Computed values

We ran r2SCAN on the Si_Al substitution at the CSL Σ5 (310)[001] symmetric tilt boundary in θ CuAl₂ (solute replacing Al at 1.6 Å from the GB plane, coverage of 1 atom per 0.91 nm²) (remark: not checked against measurements) and found that its energy change on moving the solute from a substitutional site in bulk CuAl₂ to the segregation site is 0.10 eV.
When the intermediate in the aqueous cleavage of the As-O bond of As(OH)2-OAs(OH)2 (a cluster model of the native oxide of a III-V compound of As) by water (3 further explicit waters, in pure water, associative path; at this point: adduct) is calculated with ωB97M-V/SMD//B3LYP-D4, the As–O(leaving group) Wiberg bond index is 0.24, the IAO partial charge of the central As is 1.34 e and the net atomic charge of the leaving O from IAO population analysis is -0.78 e.
We ran rev-vdW-DF2 on the decomposition of surface-bound SiBr₂(CH₃)₂ to surface-bound SiBr(CH₃)₂ and bromine adatom on W(110) (remark: the barrier may be too low, as DFT didn't follow the whole path) and found that its r(Si···Br) of the scissile bond in the transition structure is 2.46 Å, its rigid-slab imaginary frequency at the first-order saddle point, given as a positive number is 104 cm-1, its Bader charge on the adsorbate in the transition state (net) is -0.17 e and its ΔZPE‡ (forward) is -0.02 eV.
We ran r²SCAN+rVV10 on the band of the scissor of PH2 bonded to P (one mode per cell) at the reacting site after the step PH3(g) + H* → PH2* + H2(g) (at a surface P atom; with one H on each dimer) on H-covered In0.5Ga0.5P(001)-2×2 (1.3 nm² cell) (remark: not checked against measurements; the product may have lower forms) and found that its infrared intensity per cell for polarization perpendicular to the surface is 6.9 km/mol.